Computed values

compound, space group, case, functional, remark, result
Ba2Ag3Se2S2, I4/mmm, "(100) surface, 9.5 Å film", HSE, doubtful: it includes the strain energy of another functional's geometry, surface energy 0.39 J/m²
HfCoIn5, "P4/mmm, no. 123", "neutral In vacancy (11-fold site), 28-atom cell", HSE, -, density of states within about 0.4 eV of the Fermi level 0.331 states/eV per atom